Calculated properties

When a complex of a S substitutional on N and a N vacancy defect in GaN (charge +1, spin 1/2, about C1 symmetry, nucleus: N with 4 Ga at 1.93 to 1.95 Å, 1.93 Å from the atom with the most spin) is calculated with HSE06, the net p-electron spin within the atom's projector augmented-wave sphere is 0.039 electrons.

When Al on Si's site next to O on N's site in Si2N2O (space group Cmc21) (charge +1, spin 1/2, about C1 symmetry, nucleus: N with 2 Si at 1.76 to 1.78 Å and 1 Al at 1.90 Å, with the most spin) is calculated with HSE06, the net p-electron spin within the atom's projector augmented-wave sphere is 0.489 electrons.

We ran HSE06 on Ca on Al's site next to Mg on Al's site in wurtzite AlN (space group P63mc) (charge 0, spin 1, about Cs symmetry, nucleus: N with 3 Al at 1.92 to 1.94 Å and 1 Ca at 2.22 Å, with the most spin) (remark: the ground state is unsure) and found that its net p-electron spin within the atom's projector augmented-wave sphere is 0.492 electrons.

When a Fe substitutional on Y in cubic Y2O3 (space group Ia-3, no. 206) (charge -1, spin 2, on the Y site with 6 O at a mean 2.28 Å, about Ci symmetry, nucleus: O with 3 Y at 2.22 to 2.28 Å and 1 Fe at 2.30 Å, 2.3 Å from the atom with the most spin, mean of 4 alike) is calculated with HSE06, the net p-electron spin within the atom's projector augmented-wave sphere is 0.023 electrons.

When Al on Si's site in ZrSiO4 (space group I41/amd) (charge +1, spin 1, about C2 symmetry, nucleus: O with 1 Si at 1.63 Å and 2 Zr at 2.12 to 2.34 Å, 2.79 Å from the atom with the most spin, mean of 2 alike) is calculated with HSE06 (remark: a lower, rearranged state exists), the net p-electron spin within the atom's projector augmented-wave sphere is 0.030 electrons.

When Fe on Ga's site next to Mg on Ga's site in beta-Ga2O3 (space group C2/m) (charge -1, spin 5/2, on the Ga site with 6 O at a mean 2.00 Å and the Ga site with 6 O at a mean 2.00 Å, about C1 symmetry, nucleus: O with 1 Ga at 1.81 Å, 1 Fe at 1.89 Å and 1 Mg at 2.04 Å, 1.89 Å from the atom with the most spin) is calculated with HSE06, the net p-electron spin within the atom's projector augmented-wave sphere is 0.147 electrons.

We ran HSE06 on a complex of a Ba substitutional on Hf and a W substitutional on Hf in monoclinic HfO2 (charge +1, spin 1/2, about C1 symmetry, nucleus: O with 3 Hf at 2.01 to 2.88 Å, 1 O at 2.03 Å and 1 Ba at 2.45 Å, 2.03 Å from the atom with the most spin) (remark: a lower, rearranged state exists) and found that its net p-electron spin within the atom's projector augmented-wave sphere is 0.364 electrons.

When a Sc substitutional on Sn in rutile SnO2 (space group P4_2/mnm, no. 136) (charge +1, spin 1, about C2v symmetry, nucleus: O with 2 Sn at 2.06 Å and 1 Sc at 2.08 Å, 2.9 Å from the atom with the most spin, mean of 2 alike) is calculated with HSE06, the net p-electron spin within the atom's projector augmented-wave sphere is 0.041 electrons.

We ran HSE06 on Y on Zr's site next to Y on Zr's site in monoclinic ZrO2 (space group P21/c) (charge -1, spin 1/2, about C1 symmetry, nucleus: O with 2 Zr at 2.00 to 2.14 Å and 1 Y at 2.18 Å, 2.87 Å from the atom with the most spin) (remark: this charge is never the stable one) and found that its net p-electron spin within the atom's projector augmented-wave sphere is 0.030 electrons.

We ran HSE06 on a Ti substitutional on Hf in HfSiO4 (space group I4_1/amd, no. 141) (charge -2, spin 1, about Cs symmetry, nucleus: O with 1 Si at 1.59 Å, 1 Hf at 2.00 Å and 1 Ti at 2.71 Å, 2.71 Å from the atom with the most spin) and found that its net p-electron spin within the atom's projector augmented-wave sphere is 0.010 electrons.

We ran HSE06 on Al on Si's site next to interstitial Na in α-quartz SiO2 (space group P3221) (charge -1, spin 1/2, about C1 symmetry, nucleus: O with 2 Si at 1.59 to 1.78 Å and 1 Na at 2.39 Å, 1.78 Å from the atom with the most spin) (remark: this charge is never the stable one) and found that its net p-electron spin within the atom's projector augmented-wave sphere is 0.079 electrons.

We ran HSE06 on Au on Al's site in alpha-Al2O3 (space group R-3c) (charge -1, spin 1/2, about C1 symmetry, nucleus: O with 3 Al at 1.82 to 1.95 Å and 1 Au at 2.28 Å, 2.28 Å from the atom with the most spin) and found that its net p-electron spin within the atom's projector augmented-wave sphere is 0.081 electrons.

We ran HSE06 on a Cd substitutional on Ti in tetragonal SrTiO3 (space group I4/mcm, no. 140) (charge -1, spin 1/2, about C1 symmetry, nucleus: O with 1 Ti at 1.81 Å, 1 Cd at 2.14 Å and 4 Sr at 2.58 to 3.04 Å, 5.01 Å from the atom with the most spin) (remark: this charge is never the stable one; some of the distortion may be the host's own) and found that its net p-electron spin within the atom's projector augmented-wave sphere is 0.011 electrons.

We ran HSE06 on a complex of a Mg substitutional on B and a Mg substitutional on B in hexagonal BN (at the measured lattice, charge -1, spin 1/2, about C1 symmetry, nucleus: N with 2 B at 1.40 to 1.41 Å and 1 Mg at 1.97 Å, 2.66 Å from the atom with the most spin) (remark: this charge is never the stable one) and found that its net p-electron spin within the atom's projector augmented-wave sphere is 0.052 electrons.

When a Rh substitutional on Ge in rutile GeO2 (charge +1, spin 1, about D2h symmetry, nucleus: O with 2 Ge at 1.89 to 1.95 Å and 1 Rh at 1.91 Å, 1.91 Å from the atom with the most spin, mean of 4 alike) is calculated with HSE06, the net p-electron spin within the atom's projector augmented-wave sphere is 0.130 electrons.

We ran HSE06 on La on Hf's site next to interstitial H in HfZrO4 (space group Pc) (polar orthorhombic phase, Hf and Zr in alternate (001) planes, charge -1, spin 1/2, about C1 symmetry, nucleus: O with 1 H at 1.02 Å, 1 Hf at 2.09 Å, 1 Zr at 2.22 Å and 1 La at 2.48 Å, 3.51 Å from the atom with the most spin) (remark: this charge is never the stable one) and found that its net p-electron spin within the atom's projector augmented-wave sphere is 0.053 electrons.

When a complex of an Ag substitutional on Zn and a N substitutional on O in ZnO (charge +3, spin 1/2, about Cs symmetry, nucleus: O with 1 N at 1.23 Å, 1.23 Å from the atom with the most spin) is calculated with HSE06, the net p-electron spin within the atom's projector augmented-wave sphere is 0.287 electrons.

We ran HSE06 on a complex of a Mg substitutional on In and a N substitutional on O in bixbyite In2O3 (space group Ia-3, no. 206) (charge +2, spin 1, on the In site with 6 O at a mean 2.19 Å, about C1 symmetry, nucleus: O with 4 In at 2.16 to 2.23 Å, 2.84 Å from the atom with the most spin) and found that its net p-electron spin within the atom's projector augmented-wave sphere is 0.025 electrons.

When a Pd substitutional on Si in beta-Si3N4 (charge -3, spin 1/2, about C1 symmetry, nucleus: N with 3 Si at 1.72 to 1.77 Å, 4.73 Å from the atom with the most spin) is calculated with HSE06, the net p-electron spin within the atom's projector augmented-wave sphere is 0.006 electrons.

When a complex of a Zr substitutional on La and interstitial O in hexagonal La2O3 (space group P-3m1, no. 164) (charge +2, spin 1/2, about C1 symmetry, nucleus: O with 4 La at 2.37 to 2.40 Å, 2.76 Å from the atom with the most spin) is calculated with HSE06, the net p-electron spin within the atom's projector augmented-wave sphere is 0.031 electrons.